Task: estimate the HSEsol result for Mo2Ta (P4/mmm).
Answer: density of states within about 0.4 eV of the Fermi level 0.424 states/eV per atom

Q: What does SG4 give for Ca substituting for Ba in Ba2WInO6 (Fm-3m) (1 in 8) (remark: doubtful: the average over energy may be far from the value at the Fermi level itself, and can even change the other way)?
A: The density of states within about 0.4 eV of the Fermi level is 0.563 states/eV per atom.

Task: estimate the HSE06 result for neutral antisite Zn on the Ag sublattice in ZnAgZr4 (P4/mmm) (24-atom cell).
Answer: density of states within about 0.4 eV of the Fermi level 0.595 states/eV per atom

Task: estimate the r2SCAN result for a Ga-for-Al substitution in AlSc4N3 (P63/mmc) (25% Ga).
Answer: density of states within about 0.4 eV of the Fermi level 0.228 states/eV per atom

Q: What does r²SCAN+SOC give for Ba2Pt4Ga3Sn (P-4m2)?
A: The density of states within about 0.4 eV of the Fermi level is 0.469 states/eV per atom.

Task: estimate the r²SCAN+rVV10 result for Al substituting for Ni in Ti3Ni (Imm2) (11.1% Al).
Answer: density of states within about 0.4 eV of the Fermi level 1.075 states/eV per atom

Q: What does r2SCAN give for a C-for-B substitution (9-fold site) in Nb2HfB4 (Immm) (1 in 20)?
A: The density of states within about 0.4 eV of the Fermi level is 0.190 states/eV per atom.

Q: What does r²SCAN+rVV10 give for NbTa4C4 (I4/m)?
A: The density of states within about 0.4 eV of the Fermi level is 0.327 states/eV per atom.

Q: What does optB88-vdW give for Ru7MnSi4 (Cc) (far pair)?
A: The density of states within about 0.4 eV of the Fermi level is 0.790 states/eV per atom, the spin polarisation near the Fermi level is -2.40 %, the net spin moment of the cell is 4.939 μB and the largest spin moment on one atom is 2.364 μB.

Task: estimate the optPBE-vdW result for neutral interstitial O in SnCuAg2S4 (I-4) (32-atom cell).
Answer: density of states within about 0.4 eV of the Fermi level 0.545 states/eV per atom

Q: What does LDA give for a Ge-for-Ga substitution in Ga2ZnMgSr (I-4m2) (1 in 10)?
A: The density of states within about 0.4 eV of the Fermi level is 0.377 states/eV per atom.

Task: estimate the PBEsol result for NiRhSi3Ge (Pm).
Answer: density of states within about 0.4 eV of the Fermi level 0.257 states/eV per atom and energy of mixing from RhNiSi4 and RhNiGe4 in the R-3m structure 17.15 meV/atom

Q: What does r2SCAN give for CoRu3 (P-6m2)?
A: The density of states within about 0.4 eV of the Fermi level is 0.856 states/eV per atom, the spin polarisation near the Fermi level is -12.92 % and the largest spin moment on one atom is 1.793 μB.

Q: What does r²SCAN+rVV10+SOC give for Pb substituting for In (11-fold site) in Sc3Ni2In4 (P-6) (1 in 12)?
A: The density of states within about 0.4 eV of the Fermi level is 0.364 states/eV per atom.

Q: What does SOGGA11 give for a Zn-for-Si substitution in Nb5Si2P (Fmmm) (1 in 8)?
A: The density of states within about 0.4 eV of the Fermi level is 0.481 states/eV per atom.

Task: estimate the HSE06 result for the neutral Zn vacancy (site 1 of 4) in Zn8ScMg3 (P3m1) (36-atom cell).
Answer: density of states within about 0.4 eV of the Fermi level 0.281 states/eV per atom

Task: estimate the r2SCAN result for AgZnBi (C2/m).
Answer: density of states within about 0.4 eV of the Fermi level 0.258 states/eV per atom

Q: What does PBEsol give for Mg2NiCu (Fm-3m)?
A: The density of states within about 0.4 eV of the Fermi level is 0.438 states/eV per atom.

Task: estimate the HISS result for the neutral W vacancy (next to 4 Mo and 4 W) in Mo2W3Nb (P4/mmm) (24-atom cell).
Answer: density of states within about 0.4 eV of the Fermi level 0.454 states/eV per atom

Task: estimate the r2SCAN result for a Pd-for-Pt substitution (site 1 of 5) in ZnPt14V (P4/mmm) (1 in 28).
Answer: density of states within about 0.4 eV of the Fermi level 1.026 states/eV per atom

Q: What does LDA+SOC give for La2Mg6Ge3 (P-62m)?
A: The density of states within about 0.4 eV of the Fermi level is 0.241 states/eV per atom.

Task: estimate the PBEsol result for H substituting for O in hexagonal ZrO (P-62m) (1 in 18).
Answer: density of states within about 0.4 eV of the Fermi level 0.198 states/eV per atom

Task: estimate the PBEsol result for a Ti-for-Nb substitution in Nb2HfC3 (P-3m1) (1 in 8).
Answer: density of states within about 0.4 eV of the Fermi level 0.293 states/eV per atom

Task: estimate the r2SCAN result for a K-for-Sr substitution in RhRuSrP2 (I-4m2) (1 in 5).
Answer: density of states within about 0.4 eV of the Fermi level 0.269 states/eV per atom

Q: What does optB88-vdW give for PtSnSSe3 (P3m1)?
A: The density of states within about 0.4 eV of the Fermi level is 0.113 states/eV per atom.

Q: What does GFN1-xTB (tight binding) give for SnGe11 (P1)?
A: The density of states within about 0.4 eV of the Fermi level is 0.067 states/eV per atom.

Task: estimate the r²SCAN+SOC result for a Nb-for-Zr substitution in rock-salt ZrC (Fm-3m) (1 in 16).
Answer: density of states within about 0.4 eV of the Fermi level 0.150 states/eV per atom

Q: What does HSE06 give for Sc3Ni4Ge4 (Immm)?
A: The density of states within about 0.4 eV of the Fermi level is 0.337 states/eV per atom.

Task: estimate the PBEsol result for a Cu-for-Mn substitution (site 1 of 2) in Ni15CoMn4 (P4/mmm) (12.5% Cu).
Answer: density of states within about 0.4 eV of the Fermi level 1.164 states/eV per atom, spin polarisation near the Fermi level -12.71 %, net spin moment of the cell 41.21 μB and largest spin moment on one atom 3.126 μB

Q: What does OFR2 give for substitutional Co in rhombohedral Bi (R-3m) (1 in 32) (remark: doubtful)?
A: The density of states within about 0.4 eV of the Fermi level is 0.335 states/eV per atom.

Q: What does vdW-DF2 give for Sb2AsTe2 (C2/m)?
A: The density of states within about 0.4 eV of the Fermi level is 0.238 states/eV per atom.

Task: estimate the AM05 result for a Mg-for-Fe substitution in Ir3Fe (Pm-3m) (1 in 8).
Answer: density of states within about 0.4 eV of the Fermi level 1.199 states/eV per atom, spin polarisation near the Fermi level 16.60 % and largest spin moment on one atom 2.406 μB